DFT results

| crystal | system | theory | remark | result |
|---|---|---|---|---|
| the aqueous cleavage of the Si-C bond of SiF3-CH3 (a cluster model of a low-k organosilicate) by F⁻ | 2 further explicit waters, etchant at 1 mol/L, an alternative to the lowest path found, associative path | PBE0-D3(BJ)/SMD//B3LYP-D4 | this method missed its lab check; rough, as a constrained structure stands in for a saddle | overall free-energy barrier ΔG‡ (25 °C, largest climb from the reactants or any earlier minimum) 127.0 kJ mol⁻¹ |
| Si–Ge oxidation by HO₂⁻(aq) in SiGe modeled as the Si(GeH₃)₂(OH)-GeH₃ cluster | 3 additional explicit water molecules, 1 M etchant, stepwise oxidation | r²SCAN-D4/SMD//B3LYP-D4 | this method missed its lab check; ωB97M-V's barriers for Ge and SiGe are far above those from measured etch rates | overall free-energy barrier ΔG‡ (25 °C, largest climb from the reactants or any earlier minimum) 42.4 kJ mol⁻¹; log₁₀(k_TST/s⁻¹) per bond (25 °C, [etchant] = 1 M) 5.4 |
| aqueous reaction of HF with Si(NH₂)₂F–NHSiH₃ (a molecular model of silicon nitride) to cleave the Si–N linkage | 6 added explicit waters, c(etchant) = 1 mol/L, associative path instead of the lowest path located | ωB97M-V/C-PCM//B3LYP-D4 | this method missed its lab check; ωB97M-V's Si-N barriers are far below those from measured etch rates | overall free-energy barrier ΔG‡ (25 °C, largest climb from the reactants or any earlier minimum) 57.8 kJ mol⁻¹ |
| Si–N bond cleavage in Si(NH₂)₃-N(CH₃)₂ (a cluster model of SiCN) by HF together with H₃O⁺ in aqueous solution | 3 more waters included explicitly, 1 mol dm⁻³ etchant with its components already associated, proceeds associatively | ωB97M-V/SMD//B3LYP-D4 | this method missed its lab check; probably overstates the barrier, as another protonated group would leave first; ωB97M-V's Si-N barriers are far below those from measured etch rates | overall free-energy barrier ΔG‡ (25 °C, largest climb from the reactants or any earlier minimum) 45.2 kJ mol⁻¹; log10(k_Eyring/s⁻¹) per bond at 25 °C with 1 mol/L pre-associated etchant 4.9 |
| Si-Si bond cleavage in SiH(SiH₃)₂-SiH₃ (a cluster model of silicon) by NH₂O⁻ in aqueous solution | 3 added explicit waters, c(etchant) = 1 mol/L, associative path instead of the lowest path located | r²SCAN-D4/SMD//B3LYP-D4 | this method missed its lab check | overall free-energy barrier ΔG‡ (25 °C, largest climb from the reactants or any earlier minimum) 79.8 kJ mol⁻¹ |
| aqueous-phase Ge–Ge cleavage reaction of Ge(GeH₃)₂(OH)-GeH₃ (a cluster model for Ge) with F⁻ | direct reaction in 1 M etchant without forming an adduct, 3 extra explicit solvent waters | PBE0-D3(BJ)/SMD//B3LYP-D4 | this method missed its lab check; ωB97M-V's barriers for Ge and SiGe are far above those from measured etch rates | overall free-energy barrier ΔG‡ (25 °C, largest climb from the reactants or any earlier minimum) 129.1 kJ mol⁻¹; log₁₀(k_TST/s⁻¹) per bond (25 °C, [etchant] = 1 M) -9.8 |
| the aqueous oxidation of the Ge-Ge bond of GeH2(GeH3)-GeH3 (a cluster model of germanium) by peracetic acid with HF | 3 further explicit waters, etchant at 1 mol/L, its parts already together, one-step oxidation | r²SCAN-D4/SMD//B3LYP-D4 | this method missed its lab check; B3LYP-D4 and ωB97M-V disagree, so the saddle may be misplaced; ωB97M-V's barriers for Ge and SiGe are far above those from measured etch rates | overall free-energy barrier ΔG‡ (25 °C, largest climb from the reactants or any earlier minimum) 88.7 kJ mol⁻¹; log10(k_Eyring/s⁻¹) per bond at 25 °C with 1 mol/L pre-associated etchant -2.8 |
| the aqueous cleavage of the Si-C bond of Si(OH)3-C2H5 (a cluster model of a low-k film, as made or after a plasma) by OH⁻ | 3 further explicit waters, etchant at 1 mol/L, associative path | ωB97M-V/C-PCM//B3LYP-D4 | this method missed its lab check | overall free-energy barrier ΔG‡ (25 °C, largest climb from the reactants or any earlier minimum) 135.2 kJ mol⁻¹; log₁₀(k_TST/s⁻¹) per bond (25 °C, [etchant] = 1 M) -10.9 |